Calculated properties

Dy2NpN4 (#55) / HSE (remark: 4f levels left out) / calculated VBM–CBM gap: 2.19 eV
La7OsCl12 (R-3) / r²SCAN+rVV10 / lanthanum 5d occupation number per atom: 1.7 / centre of gravity of the occupied La 5d states with respect to the top of the valence band: -3.60 eV / lanthanum 4f occupation number per atom: 0.2 / centre of gravity of the occupied La 4f states with respect to the top of the valence band: -3.24 eV / osmium 5d occupation number per atom: 6.8 / centre of gravity of the occupied Os 5d states with respect to the top of the valence band: -2.56 eV